Calculated properties

* amorphous oxide of In and Zn in the atomic ratio 1:3, Zn atom (bonded to 4 O; 2.33 Å from the defect) at interstitial H (charge +1; as a hydroxyl; nearest metals Zn at 2.3 Å, Zn at 2.5 Å, Zn at 2.5 Å, Zn at 2.5 Å and In at 2.6 Å): HSE06 on r2SCAN geometries (remark: such values missed their lab check; a learned potential made the glass) ⁶⁷Zn quadrupolar coupling constant C_Q 19.4 MHz
* non-crystalline In–Ga–Zn oxide with [In]:[Ga]:[Zn] = 2:1:3, Zn atom (bonded to 4 O at 1.95 to 2.05 Å), undefected host, quenched structure no. 3: r2SCAN with semicore states (remark: such values missed their lab check; a learned potential made the glass) ⁶⁷Zn quadrupolar coupling constant C_Q -18.5 MHz
* amorphous In-Ga-Zn oxide (In:Ga:Zn = 2:3:1), Zn atom (bonded to 4 O; 2.24 Å from the defect) at an O vacancy holding one H (charge +1; as H on metal; the missing O was bonded to 1 In, 2 Ga and 1 Zn; nearest metals Ga at 1.8 Å, Zn at 2.2 Å, In at 2.4 Å, Ga at 3.1 Å and Zn at 3.5 Å): LAK on r2SCAN geometries (remark: such values missed their lab check; a learned potential made the glass; includes a lasting rearrangement of the glass) ⁶⁷Zn quadrupolar coupling constant C_Q 20.4 MHz
* amorphous oxide of In and Zn in the atomic ratio 5:1, Zn atom (neighbours O at 1.98, 1.98 and 2.05 Å; H at 1.63 Å; nearest metal In at 3.16 Å; 1.63 Å from the defect) at an O vacancy holding two H (charge +2; as one H on metal and a hydroxyl; the missing O was bonded to 2 In and 1 Zn; nearest metals Zn at 1.9 Å, In at 2.3 Å, In at 2.5 Å, Zn at 2.7 Å and In at 3.4 Å): HSE06 on r2SCAN geometries (remark: such values missed their lab check; a learned potential made the glass; the sign means little, as η is near 1) ⁶⁷Zn quadrupolar coupling constant C_Q -11.4 MHz, quadrupole asymmetry parameter η 0.99
* amorphous oxide of In and Zn in the atomic ratio 1:2, Zn atom (bonded to 4 O; 3.40 Å from the defect) at interstitial H (charge -1; as H on metal; nearest metals In at 1.9 Å, Zn at 2.0 Å, In at 2.2 Å, In at 3.2 Å and In at 3.2 Å): HSE06 on r2SCAN geometries (remark: such values missed their lab check; a learned potential made the glass; usually not the lowest form at this charge) ⁶⁷Zn quadrupolar coupling constant C_Q 5.1 MHz
* amorphous In-Ga-Zn oxide (In:Ga:Zn = 1:1:2), Zn atom (with a share of the trapped electrons; neighbours O at 1.96, 2.03 and 2.06 Å; nearest metal Zn at 2.50 Å; 1.63 Å from the defect) at an O vacancy (charge 0; the missing O was bonded to 1 In and 2 Zn; nearest metals Zn at 1.6 Å, Zn at 1.6 Å, In at 2.1 Å, Zn at 2.8 Å and In at 3.0 Å): HSE06 on r2SCAN geometries (remark: such values missed their lab check; a learned potential made the glass) ⁶⁷Zn quadrupolar coupling constant C_Q 18.5 MHz, quadrupole asymmetry parameter η 0.49
* amorphous Ga-Zn oxide (Ga:Zn = 1:5), Zn atom (bonded to 4 O at 1.95 to 2.08 Å) (the higher in coupling of 2 such), defect-free, quenched sample 5: r2SCAN with semicore states (remark: such values missed their lab check; a learned potential made the glass) ⁶⁷Zn quadrupolar coupling constant C_Q 19.8 MHz
* amorphous In-Ga-Zn oxide (In:Ga:Zn = 5:1:6), Zn atom (bonded to 5 O; 3.46 Å from the defect) at interstitial H (charge -1; as a hydroxyl; nearest metals Ga at 2.4 Å, In at 2.5 Å, Ga at 2.5 Å, Zn at 2.6 Å and Zn at 2.6 Å): HSE06 on r2SCAN geometries (remark: such values missed their lab check; a learned potential made the glass; it may ionize in a larger cell; metals trap two of the electrons, and in HSE06 such forms are almost never as stable as charge +1; includes a lasting rearrangement of the glass) ⁶⁷Zn quadrupolar coupling constant C_Q -27.3 MHz
* amorphous oxide of In and Zn in the atomic ratio 1:1, Zn atom (bonded to 4 O; 2.69 Å from the defect) at an O vacancy (charge +2; the missing O was bonded to 2 In and 2 Zn; nearest metals In at 2.4 Å, In at 2.7 Å, Zn at 2.7 Å, Zn at 2.7 Å and Zn at 2.7 Å): r2SCAN (remark: such values missed their lab check; a learned potential made the glass) ⁶⁷Zn quadrupolar coupling constant C_Q 24.7 MHz, quadrupole asymmetry parameter η 0.35
* amorphous oxide of In and Zn in the atomic ratio 1:5, Zn atom (bonded to 4 O at 1.94 to 2.02 Å) (the higher in coupling of 2 such), undefected host, quenched structure no. 4: r2SCAN with semicore states (remark: such values missed their lab check; a learned potential made the glass; the sign means little, as η is near 1) ⁶⁷Zn quadrupolar coupling constant C_Q 23.2 MHz
* non-crystalline In–Ga–Zn oxide with [In]:[Ga]:[Zn] = 1:3:6, Zn atom (neighbours O at 1.86 and 1.86 Å; H at 1.58 Å; nearest metal Zn at 2.99 Å; 1.58 Å from the defect) at an O vacancy holding one H (charge +1; as H on metal; the missing O was bonded to 1 Ga and 3 Zn; nearest metals Zn at 1.7 Å, Zn at 2.1 Å, Ga at 2.7 Å, Zn at 2.7 Å and Ga at 3.5 Å): HSE06 on r2SCAN geometries (remark: such values missed their lab check; a learned potential made the glass) ⁶⁷Zn quadrupolar coupling constant C_Q 59.3 MHz, quadrupole asymmetry parameter η 0.16
* amorphous oxide of Ga and Zn in the atomic ratio 1:2, Zn atom (neighbours O at 1.99, 1.99, 2.01, 2.02 and 2.32 Å; nearest metal Zn at 3.02 Å; 2.21 Å from the defect) at interstitial H (charge +1; as a hydroxyl; nearest metals Zn at 2.2 Å, Ga at 2.5 Å, Zn at 2.5 Å, Zn at 2.9 Å and Ga at 3.0 Å): r2SCAN (remark: such values missed their lab check; a learned potential made the glass) ⁶⁷Zn quadrupolar coupling constant C_Q -7.7 MHz, quadrupole asymmetry parameter η 0.39
* amorphous Ga-Zn oxide (Ga:Zn = 1:1), Zn atom (bonded to 3 O; 2.98 Å from the defect) at an O vacancy (charge +2; the missing O was bonded to 2 Ga and 1 Zn; nearest metals Ga at 3.0 Å, Zn at 3.0 Å, Ga at 3.0 Å, Ga at 3.0 Å and Ga at 3.7 Å): LAK on r2SCAN geometries (remark: such values missed their lab check; a learned potential made the glass; includes a lasting rearrangement of the glass) ⁶⁷Zn quadrupolar coupling constant C_Q 45.1 MHz
* non-crystalline In–Ga–Zn oxide with [In]:[Ga]:[Zn] = 1:1:4, Zn atom (bonded to 4 O; 2.96 Å from the defect) at an O vacancy (charge 0; the missing O was bonded to 3 Zn; nearest metals Zn at 1.6 Å, Zn at 1.7 Å, Zn at 2.1 Å, Zn at 3.0 Å and Zn at 3.0 Å): LAK on r2SCAN geometries (remark: such values missed their lab check; a learned potential made the glass) ⁶⁷Zn quadrupolar coupling constant C_Q 14.2 MHz
* amorphous In-Ga-Zn oxide (In:Ga:Zn = 1:3:2), Zn atom (bonded to 4 O; 3.70 Å from the defect) at an O vacancy holding two H (charge 0; as two H on metals; the missing O was bonded to 2 Ga and 2 Zn; nearest metals Zn at 1.9 Å, Ga at 2.0 Å, Ga at 2.1 Å, Zn at 2.4 Å and Zn at 3.4 Å): r2SCAN (remark: such values missed their lab check; a learned potential made the glass) ⁶⁷Zn quadrupolar coupling constant C_Q 23.3 MHz, quadrupole asymmetry parameter η 0.53
* amorphous In-Ga-Zn oxide (In:Ga:Zn = 1:2:1), Zn atom (bonded to 4 O; 3.20 Å from the defect) at interstitial H (charge -1; as a hydroxyl; nearest metals Zn at 2.2 Å, Ga at 2.2 Å, In at 2.7 Å, Zn at 2.8 Å and Ga at 3.1 Å): HSE06 on r2SCAN geometries (remark: such values missed their lab check; a learned potential made the glass; metals trap two of the electrons, and in HSE06 such forms are almost never as stable as charge +1) ⁶⁷Zn quadrupolar coupling constant C_Q 24.6 MHz
* amorphous oxide of In and Zn in the atomic ratio 2:1, Zn atom (neighbours O at 1.92, 1.96, 2.00, 2.17 and 2.43 Å; nearest metal Zn at 2.92 Å; 2.42 Å from the defect) at interstitial H (charge +1; as a hydroxyl; nearest metals Zn at 2.4 Å, Zn at 2.5 Å, In at 2.6 Å, Zn at 2.6 Å and Zn at 3.0 Å): r2SCAN (remark: such values missed their lab check; a learned potential made the glass) ⁶⁷Zn quadrupolar coupling constant C_Q 33.2 MHz, quadrupole asymmetry parameter η 0.51
* amorphous Ga-Zn oxide (Ga:Zn = 2:1), Zn atom (bonded to 5 O; to 6 O without the defect; 2.43 Å from the defect) at an O vacancy (charge +2; the missing O was bonded to 2 Ga and 1 Zn; nearest metals Zn at 2.4 Å, Ga at 2.5 Å, Ga at 2.8 Å, Ga at 2.9 Å and Zn at 3.3 Å): r2SCAN (remark: such values missed their lab check; a learned potential made the glass) ⁶⁷Zn quadrupolar coupling constant C_Q 26.6 MHz, quadrupole asymmetry parameter η 0.12
* non-crystalline In–Ga–Zn oxide with [In]:[Ga]:[Zn] = 2:1:1, Zn atom (bonded to 4 O; 3.31 Å from the defect) at an O vacancy (charge +2; the missing O was bonded to 1 In, 2 Ga and 1 Zn; nearest metals Ga at 2.1 Å, Ga at 2.3 Å, In at 2.7 Å, Ga at 3.0 Å and Zn at 3.0 Å): HSE06 on r2SCAN geometries (remark: such values missed their lab check; a learned potential made the glass; includes a lasting rearrangement of the glass; the sign means little, as η is near 1) ⁶⁷Zn quadrupolar coupling constant C_Q -16.5 MHz
* non-crystalline In–Ga–Zn oxide with [In]:[Ga]:[Zn] = 1:4:1, Zn atom (bonded to 5 O; 3.19 Å from the defect) at an O vacancy holding one H (charge +1; as H on metal; the missing O was bonded to 1 In, 2 Ga and 1 Zn; nearest metals Ga at 1.8 Å, In at 2.3 Å, Ga at 2.8 Å, Zn at 2.9 Å and Zn at 3.2 Å): HSE06 on r2SCAN geometries (remark: such values missed their lab check; a learned potential made the glass) ⁶⁷Zn quadrupolar coupling constant C_Q -17.0 MHz
* non-crystalline In–Ga–Zn oxide with [In]:[Ga]:[Zn] = 4:1:1, Zn atom (bonded to 5 O; 2.55 Å from the defect) at interstitial H (charge +1; as a hydroxyl; nearest metals In at 2.5 Å, Zn at 2.5 Å, In at 2.6 Å, In at 2.8 Å and In at 3.0 Å): HSE06 on r2SCAN geometries (remark: such values missed their lab check; a learned potential made the glass; the sign means little, as η is near 1) ⁶⁷Zn quadrupolar coupling constant C_Q 16.8 MHz